Calculated properties

With scalar-relativistic r²SCAN, we obtain for a single gas-phase pair of neutral O and Au atoms (lowest electronic state found, head-on collision, vs. center-of-mass energy) (remark: not checked against measurements) a classical turning point at 1 eV of 1.474 angstrom, a classical turning point at 3 eV of 1.414 angstrom, a classical turning point at 10 eV of 1.291 angstrom, a classical turning point at 30 eV of 1.125 angstrom, a classical turning point at 100 eV of 0.903 angstrom and a classical turning point at 300 eV of 0.697 angstrom.

Calculations on an isolated pair of neutral F and Mn atoms (lowest electronic state found, head-on collision, by centre-of-mass energy) with scalar-relativistic LDA (remark: not checked against measurements) yield a classical turning point at 1000 eV of 0.3888 angstrom and a classical turning point at 3000 eV of 0.2421 angstrom.

With scalar-relativistic r²SCAN, we obtain for a single gas-phase pair of neutral Se and Pd atoms (lowest electronic state found, head-on collision, vs. center-of-mass energy) (remark: not checked against measurements) a classical turning point at 1000 eV of 0.640 angstrom and a classical turning point at 3000 eV of 0.4611 angstrom.

With scalar-relativistic PBE0, we obtain for an isolated pair of neutral Na and Cd atoms (lowest electronic state found, head-on collision, by centre-of-mass energy) (remark: not checked against measurements) a classical turning point at 1000 eV of 0.505 angstrom and a classical turning point at 3000 eV of 0.3353 angstrom.

With scalar-relativistic ωB97M-V, we obtain for a single gas-phase pair of neutral Be atoms (lowest electronic state found, head-on collision, vs. center-of-mass energy) (remark: not checked against measurements) a classical turning point at 1000 eV of 0.1266 angstrom and a classical turning point at 3000 eV of 0.0567 angstrom.

Calculations on a single gas-phase pair of neutral C and Sn atoms (lowest electronic state found, head-on collision, vs. center-of-mass energy) with scalar-relativistic MP2 (remark: not checked against measurements) yield a classical turning point at 1 eV of 1.516 angstrom, a classical turning point at 3 eV of 1.445 angstrom, a classical turning point at 10 eV of 1.298 angstrom, a classical turning point at 30 eV of 1.099 angstrom, a classical turning point at 100 eV of 0.846 angstrom and a classical turning point at 300 eV of 0.634 angstrom.

With scalar-relativistic PBE0, we obtain for a single gas-phase pair of neutral F and Ca atoms (lowest electronic state found, head-on collision, vs. center-of-mass energy) (remark: not checked against measurements) a classical turning point at 1000 eV of 0.3715 angstrom and a classical turning point at 3000 eV of 0.2277 angstrom.

Calculations on an isolated pair of neutral Ni and Mo atoms (lowest electronic state found, head-on collision, by centre-of-mass energy) with scalar-relativistic MP2 (remark: not checked against measurements; less sure, as one determinant describes the pair poorly; far from CCSD(T), as second order isn't enough) yield a classical turning point at 1 eV of 1.622 angstrom, a classical turning point at 3 eV of 1.547 angstrom and a classical turning point at 30 eV of 1.236 angstrom.

Calculations on a single gas-phase pair of neutral Co and Mo atoms (lowest electronic state found, head-on collision, vs. center-of-mass energy) with scalar-relativistic r²SCAN (remark: not checked against measurements; r2SCAN's free Co atom has a configuration that isn't the lowest in CCSD(T)) yield a classical turning point at 1 eV of 1.681 angstrom, a classical turning point at 3 eV of 1.569 angstrom, a classical turning point at 10 eV of 1.405 angstrom, a classical turning point at 30 eV of 1.224 angstrom and a classical turning point at 100 eV of 1.001 angstrom.

Calculations on an isolated pair of neutral H and Ar atoms (lowest electronic state found, head-on collision, by centre-of-mass energy) with scalar-relativistic CCSD(T) (remark: not checked against measurements) yield a classical turning point at 1 eV of 1.685 angstrom, a classical turning point at 3 eV of 1.283 angstrom, a classical turning point at 10 eV of 0.890 angstrom, a classical turning point at 30 eV of 0.653 angstrom, a classical turning point at 100 eV of 0.4354 angstrom and a classical turning point at 300 eV of 0.2562 angstrom.

Calculations on a single gas-phase pair of neutral Sc and Kr atoms (lowest electronic state found, head-on collision, vs. center-of-mass energy) with scalar-relativistic LDA (remark: not checked against measurements) yield a classical turning point at 1 eV of 2.216 angstrom, a classical turning point at 3 eV of 1.972 angstrom, a classical turning point at 10 eV of 1.676 angstrom, a classical turning point at 30 eV of 1.388 angstrom, a classical turning point at 100 eV of 1.068 angstrom and a classical turning point at 300 eV of 0.804 angstrom.

Calculations on a single gas-phase pair of neutral Al and Hg atoms (lowest electronic state found, head-on collision, vs. center-of-mass energy) with scalar-relativistic ωB97M-V (remark: not checked against measurements) yield a classical turning point at 1 eV of 2.110 angstrom, a classical turning point at 3 eV of 1.898 angstrom, a classical turning point at 10 eV of 1.618 angstrom, a classical turning point at 30 eV of 1.345 angstrom, a classical turning point at 100 eV of 1.060 angstrom and a classical turning point at 300 eV of 0.815 angstrom.

Calculations on a single gas-phase pair of neutral S and Cu atoms (lowest electronic state found, head-on collision, vs. center-of-mass energy) with scalar-relativistic LDA (remark: not checked against measurements) yield a classical turning point at 1 eV of 1.501 angstrom, a classical turning point at 3 eV of 1.443 angstrom, a classical turning point at 10 eV of 1.311 angstrom, a classical turning point at 30 eV of 1.122 angstrom, a classical turning point at 100 eV of 0.881 angstrom and a classical turning point at 300 eV of 0.685 angstrom.

With scalar-relativistic Hartree-Fock, we obtain for an isolated pair of neutral He and Pd atoms (lowest electronic state found, head-on collision, by centre-of-mass energy) (remark: not checked against measurements) a classical turning point at 1 eV of 1.629 angstrom, a classical turning point at 3 eV of 1.354 angstrom, a classical turning point at 10 eV of 1.092 angstrom, a classical turning point at 30 eV of 0.860 angstrom, a classical turning point at 100 eV of 0.622 angstrom and a classical turning point at 300 eV of 0.4409 angstrom.

With scalar-relativistic LDA, we obtain for a single gas-phase pair of neutral B and Cu atoms (lowest electronic state found, head-on collision, vs. center-of-mass energy) (remark: not checked against measurements) a classical turning point at 1 eV of 1.311 angstrom, a classical turning point at 3 eV of 1.243 angstrom, a classical turning point at 10 eV of 1.095 angstrom, a classical turning point at 30 eV of 0.899 angstrom, a classical turning point at 100 eV of 0.684 angstrom and a classical turning point at 300 eV of 0.506 angstrom.

With scalar-relativistic r²SCAN, we obtain for a single gas-phase pair of neutral B and Os atoms (lowest electronic state found, head-on collision, vs. center-of-mass energy) (remark: not checked against measurements) a classical turning point at 1000 eV of 0.4184 angstrom and a classical turning point at 3000 eV of 0.2738 angstrom.

With scalar-relativistic PBE0, we obtain for an isolated pair of neutral Ti and In atoms (lowest electronic state found, head-on collision, by centre-of-mass energy) (remark: not checked against measurements) a classical turning point at 1000 eV of 0.604 angstrom and a classical turning point at 3000 eV of 0.4177 angstrom.

With scalar-relativistic MP2, we obtain for an isolated pair of neutral Tc and Pd atoms (lowest electronic state found, head-on collision, by centre-of-mass energy) (remark: not checked against measurements; less sure, as one determinant describes the pair poorly; far from CCSD(T), as second order isn't enough) a classical turning point at 3 eV of 1.773 angstrom.

With scalar-relativistic LDA, we obtain for an isolated pair of neutral Ba and Lu atoms (lowest electronic state found, head-on collision, by centre-of-mass energy) (remark: not checked against measurements) a classical turning point at 1000 eV of 0.744 angstrom and a classical turning point at 3000 eV of 0.550 angstrom.

With scalar-relativistic PBE0, we obtain for a single gas-phase pair of neutral O and Kr atoms (lowest electronic state found, head-on collision, vs. center-of-mass energy) (remark: not checked against measurements) a classical turning point at 1000 eV of 0.4199 angstrom and a classical turning point at 3000 eV of 0.2716 angstrom.

Calculations on an isolated pair of neutral Ta and Os atoms (lowest electronic state found, head-on collision, by centre-of-mass energy) with scalar-relativistic PBE0 (remark: not checked against measurements; lacks spin-orbit coupling, which matters here) yield a classical turning point at 1 eV of 1.671 angstrom, a classical turning point at 3 eV of 1.634 angstrom, a classical turning point at 10 eV of 1.539 angstrom, a classical turning point at 30 eV of 1.395 angstrom and a classical turning point at 100 eV of 1.188 angstrom.

With scalar-relativistic Hartree-Fock, we obtain for a single gas-phase pair of neutral P and Ta atoms (lowest electronic state found, head-on collision, vs. center-of-mass energy) (remark: not checked against measurements; lacks spin-orbit coupling, which matters here) a classical turning point at 1 eV of 1.850 angstrom, a classical turning point at 3 eV of 1.753 angstrom, a classical turning point at 10 eV of 1.570 angstrom, a classical turning point at 30 eV of 1.329 angstrom, a classical turning point at 100 eV of 1.052 angstrom and a classical turning point at 300 eV of 0.807 angstrom.

Calculations on a single gas-phase pair of neutral Ga and Hg atoms (lowest electronic state found, head-on collision, vs. center-of-mass energy) with scalar-relativistic PBE0 (remark: not checked against measurements) yield a classical turning point at 1000 eV of 0.677 angstrom and a classical turning point at 3000 eV of 0.4994 angstrom.

With scalar-relativistic CCSD(T), we obtain for a single gas-phase pair of neutral Li and V atoms (lowest electronic state found, head-on collision, vs. center-of-mass energy) (remark: not checked against measurements) a classical turning point at 3000 eV of 0.1415 angstrom.

Calculations on a single gas-phase pair of neutral N and Rb atoms (lowest electronic state found, head-on collision, vs. center-of-mass energy) with scalar-relativistic ωB97M-V (remark: not checked against measurements) yield a classical turning point at 1000 eV of 0.408 angstrom and a classical turning point at 3000 eV of 0.2601 angstrom.

Calculations on a single gas-phase pair of neutral F and Na atoms (lowest electronic state found, head-on collision, vs. center-of-mass energy) with scalar-relativistic r²SCAN (remark: not checked against measurements) yield a classical turning point at 1 eV of 1.346 angstrom, a classical turning point at 3 eV of 1.293 angstrom, a classical turning point at 10 eV of 1.171 angstrom, a classical turning point at 30 eV of 0.977 angstrom, a classical turning point at 100 eV of 0.674 angstrom and a classical turning point at 300 eV of 0.4781 angstrom.

Calculations on a single gas-phase pair of neutral Zr and Ru atoms (lowest electronic state found, head-on collision, vs. center-of-mass energy) with scalar-relativistic CCSD(T) (remark: not checked against measurements) yield a classical turning point at 300 eV of 0.902 angstrom and a classical turning point at 1000 eV of 0.671 angstrom.

With scalar-relativistic CCSD(T), we obtain for a single gas-phase pair of neutral Br and Kr atoms (lowest electronic state found, head-on collision, vs. center-of-mass energy) (remark: not checked against measurements) a classical turning point at 1000 eV of 0.619 angstrom.

With scalar-relativistic CCSD(T), we obtain for an isolated pair of neutral Li and Te atoms (lowest electronic state found, head-on collision, by centre-of-mass energy) (remark: not checked against measurements) a classical turning point at 1000 eV of 0.337 angstrom and a classical turning point at 3000 eV of 0.2042 angstrom.

With scalar-relativistic Hartree-Fock, we obtain for a single gas-phase pair of neutral Kr and Tl atoms (lowest electronic state found, head-on collision, vs. center-of-mass energy) (remark: not checked against measurements; lacks spin-orbit coupling, which matters here) a classical turning point at 1 eV of 2.685 angstrom, a classical turning point at 3 eV of 2.307 angstrom, a classical turning point at 10 eV of 1.909 angstrom, a classical turning point at 30 eV of 1.572 angstrom and a classical turning point at 100 eV of 1.237 angstrom.

With scalar-relativistic r²SCAN, we obtain for a single gas-phase pair of neutral Au and Bi atoms (lowest electronic state found, head-on collision, vs. center-of-mass energy) (remark: not checked against measurements; lacks spin-orbit coupling, which matters here) a classical turning point at 1 eV of 2.053 angstrom, a classical turning point at 3 eV of 1.968 angstrom, a classical turning point at 10 eV of 1.802 angstrom, a classical turning point at 30 eV of 1.591 angstrom and a classical turning point at 100 eV of 1.326 angstrom.

With scalar-relativistic CCSD(T), we obtain for an isolated pair of neutral Co and Sn atoms (lowest electronic state found, head-on collision, by centre-of-mass energy) (remark: not checked against measurements; less sure, as one determinant describes the pair poorly) a classical turning point at 1 eV of 1.892 angstrom, a classical turning point at 3 eV of 1.788 angstrom and a classical turning point at 100 eV of 1.101 angstrom.